DFT results

Crystal, Space group, Case, Method, Result
Pd3In, Pm-3m, "+3.6% biaxial strain in the (110) plane, other dimensions held", DFT-r2SCAN, calculated band-gap energy 0.00 eV
BaCoO8Se2, "R-3, #148", spins parallel, LDA+U, largest atomic spin magnetic moment 2.706 μ_B